When the gas-phase dissociative electron attachment e⁻ + Ta(NtBu)(NMe2) → Ta(NMe2)⁻ + NtBu is calculated with PBE0-D3(BJ)//ωB97X-D3(BJ) (remark: not checked against measurements), the thermodynamic energy threshold E_thr at 0 K is 5.53 eV.

We ran ωB97M-V//ωB97X-D3(BJ) on the gas-phase dissociative electron attachment e⁻ + BMe2(CH2tBu) → BMe(CH2tBu) + CH3⁻ (remark: not checked against measurements) and found that its thermodynamic energy threshold E_thr at 0 K is 4.32 eV.